formula; symmetry; method; remark; lowest ω_opt(Γ) (< 0 if imaginary) [cm⁻¹]
Pd3PtGe2; C2/c; GGA-PBEsol; doubtful: it relaxed to a cell whose proportions differ from the given one's by over 8%; 42.10
LaFeSi3; I4mm; PET-OMat-S (machine-learned potential); -; 139.5
CoNi2; C2/c; MACE-MPA-0 (machine-learned potential); -; 132.8
BiSb3Se6; P2_1/m; MACE-MPA-0 (machine-learned potential); -; 17.57
Rb2NbO3F; I4mm; GGA-PBEsol; -; -50.91
MnNiSn; P6_3/mmc; PET-OMat-S (machine-learned potential); -; 50.12
HfSnGe2O8; Cmmm; SevenNet-0 (machine-learned potential); -; 97.69
ZrPdAg; I4mm; MACE-MPA-0 (machine-learned potential); -; 123.8
CuHfNS; R-3m; GGA-PBEsol; -; 77.69
Co3Al4; R3m; MEAM (force field); doubtful: it relaxed to a cell whose proportions differ from the given one's by over 8%; 79.57
FeIr8; I4/mmm; MACE-MPA-0 (machine-learned potential); -; 110.9
Y5PtZn4; P4/mmm; PET-OMat-S (machine-learned potential); -; 43.83
IrPt8; I4/mmm; GGA-PBEsol; -; 102.4
MgLa2Zn; Fm-3m; PET-MAD-S 1.6 (machine-learned potential); -; 67.37
In5N3As2; R-3m; PET-OMat-S (machine-learned potential); -; 47.70
Sr3CaZn2; P4mm; MACE-MPA-0 (machine-learned potential); -; 39.46
Fe3Ni4; Immm; EAM (force field); -; 117.2
MgTi4InN2; P-6m2; SevenNet-0 (machine-learned potential); -; 56.89
TaNb2VN4; P-6m2; MACE-MPA-0 (machine-learned potential); -; 99.87
Y3RhAl3Sn2; P-62m; SevenNet-0 (machine-learned potential); -; 65.54
IrSn4; P4/nbm; r²SCAN; -; 32.27
Pt2PdNi6; P4_2/mnm; EAM (force field); -; 55.80
Ca2CrNbO6; P2_1/c; PET-OMat-S (machine-learned potential); not the ground state; 108.8
HfZrCoAs; P2_1/m; GGA-PBEsol; -; 96.63
MnNiSe3; R-3; PET-OMat-S (machine-learned potential); -; 87.14
Ba2Cu3BiO6; P4/mmm; MACE-MPA-0 (machine-learned potential); -; 41.93
Ti5Rh4Pd; P4/mmm; GGA-PBEsol; -; 47.12
BaNiSn2; R-3m; PET-OMat-S (machine-learned potential); -; 81.69
TiNiAl6; C2/m; PET-OMat-S (machine-learned potential); -; 73.51
BaPtAuBiSb; P2_1/m; SevenNet-l3i5 (machine-learned potential); -; 23.37
AcZnPO; P4/nmm; SevenNet-l3i5 (machine-learned potential); -; 71.64
Sr2Ca4La; P3m1; GGA-PBEsol; -; 21.27